First-principles data

1. pristine (110) facet of Ta, ordered monolayer of the carboxylic acid C7HF5O2 (R-COOH → RCOO* + ½ H2, R = pentafluorophenyl), coverage 3.72 molecules nm⁻², 2 per surface cell: rev-vdW-DF2 (remark: this kind of calculation missed its lab check; such changes were mostly too negative; a carboxylate has bent over, and binds through its carbon too) work function change upon coating 0.09 eV
2. pristine (111) facet of Ir, ordered monolayer of the phosphonic acid C12H24F3O3P (R-PO(OH)2 → RPO3H* + ½ H2, R = 12,12,12-trifluorododecyl), coverage 3.93 molecules nm⁻², 1 per surface cell: BEEF-vdW on rev-vdW-DF2 geometries (remark: this kind of calculation missed its lab check; such changes were mostly too negative) work function change upon coating -0.92 eV
3. pristine (111) facet of Pt, ordered monolayer of the carboxylic acid C12H24O2 (R-COOH → RCOO* + ½ H2, R = undecyl), coverage 3.75 molecules nm⁻², 1 per surface cell: optB88-vdW on rev-vdW-DF2 geometries (remark: this kind of calculation missed its lab check; such changes were mostly too negative; noisy by about 0.05 eV) work function change upon coating -1.86 eV
4. bare Ru(0001), ordered monolayer of the carboxylic acid C12H22O2 (R-COOH → RCOO* + ½ H2, R = undec-10-enyl), 3.97 molecules per nm², 1 per cell: rev-vdW-DF2 (remark: this kind of calculation missed its lab check; such changes were mostly too negative) work function change upon coating -1.40 eV
5. adsorbate-free rutile-type SnO2(110), ordered monolayer of the amine C4H11N (R-NH2 → RNH2*, R = butyl), coverage 4.66 molecules nm⁻², 2 per surface cell: optB88-vdW on rev-vdW-DF2 geometries (remark: this kind of calculation missed its lab check; sensitive to the slab's thickness; such changes were mostly too negative; not every molecule is bonded to the surface) ΔWF upon coating (vacuum-level offset, band bending not included) -2.17 eV
6. unpassivated (10-10) face of wurtzite ZnO, ordered monolayer of the carboxylic acid C8H8O2 (R-COOH → RCOO* + H*, R = benzyl, H* on a surface anion), coverage 2.39 molecules nm⁻², 2 per surface cell: rev-vdW-DF2 (remark: this kind of calculation missed its lab check; such changes were mostly too negative) ΔWF upon coating (vacuum-level offset, band bending not included) -1.14 eV
7. unmodified MgO (100) surface, ordered monolayer of the carboxylic acid C5H10O2 (R-COOH → RCOO* + H*, R = butyl, H* on a surface anion), coverage 4.55 molecules nm⁻², 2 per surface cell: BEEF-vdW on rev-vdW-DF2 geometries (remark: this kind of calculation missed its lab check; such changes were mostly too negative) ΔWF upon coating (vacuum-level offset, band bending not included) 0.92 eV
8. unmodified NiAl (110) surface, ordered monolayer of the thiol C6HF5S (R-SH → RS* + ½ H2, R = pentafluorophenyl), coverage 4.33 molecules nm⁻², 2 per surface cell: rev-vdW-DF2 (remark: this kind of calculation missed its lab check; such changes were mostly too negative) work function change upon coating 0.10 eV
9. bare rutile GeO2(110), ordered monolayer of the thiol C4H10S (R-SH → RS* + H*, R = butyl, H* on a surface anion), 4.2 molecules per nm², 3 per cell: rev-vdW-DF2 (remark: this kind of calculation missed its lab check; sensitive to the slab's thickness; such changes were mostly too negative; not every molecule is bonded to the surface; protons moved, so the layer isn't quite the equation's product) ΔWF upon coating (vacuum-level offset, band bending not included) -1.63 eV
10. unmodified TiN (100) surface, ordered monolayer of the thiol C11H22S (R-SH → RS* + ½ H2, R = undec-10-enyl), coverage 4.48 molecules nm⁻², 2 per surface cell: BEEF-vdW on rev-vdW-DF2 geometries (remark: this kind of calculation missed its lab check; such changes were mostly too negative) work function change upon coating 1.62 eV
11. bare (001) surface of the monoclinic polymorph of ZrO2, ordered monolayer of the amine C6H7N (R-NH2 → RNH2*, R = phenyl), coverage 2.48 molecules nm⁻², 2 per surface cell: optB88-vdW on rev-vdW-DF2 geometries (remark: this kind of calculation missed its lab check; such changes were mostly too negative; the surface may rebuild to a lower form; includes a rearrangement of the surface) ΔWF upon coating (vacuum-level offset, band bending not included) -1.30 eV
12. pristine (111) facet of Al, ordered monolayer of the phosphonic acid C2H7O3P (R-PO(OH)2 → RPO3H* + ½ H2, R = ethyl), coverage 3.63 molecules nm⁻², 1 per surface cell: optB88-vdW on rev-vdW-DF2 geometries (remark: this kind of calculation missed its lab check; such changes were mostly too negative; noisy by about 0.05 eV; a thicker slab binds a little more weakly) work function change upon coating -1.63 eV
13. bare Co(0001), ordered monolayer of the sulfonic acid C10H5F17O3S (R-SO3H → RSO3* + ½ H2, R = 1H,1H,2H,2H-perfluorodecyl), 2.72 molecules per nm², 1 per cell: r²SCAN+rVV10 on rev-vdW-DF2 geometries (remark: this kind of calculation missed its lab check; such changes were mostly too negative) work function change upon coating -0.94 eV
14. pristine (0001) facet of Re, ordered monolayer of the amine C12H27N (R-NH2 → RNH2*, R = dodecyl), coverage 4.36 molecules nm⁻², 2 per surface cell: optB88-vdW on rev-vdW-DF2 geometries (remark: this kind of calculation missed its lab check; such changes were mostly too negative; noisy by about 0.05 eV) work function change upon coating -2.84 eV
15. bare tetragonal SrTiO3(001), SrO-ended, ordered monolayer of the amine C6H7N (R-NH2 → RNH2*, R = phenyl), coverage 3.3 molecules nm⁻², 1 per surface cell: r²SCAN+rVV10 on rev-vdW-DF2 geometries (remark: this kind of calculation missed its lab check; such changes were mostly too negative) ΔWF upon coating (vacuum-level offset, band bending not included) 0.35 eV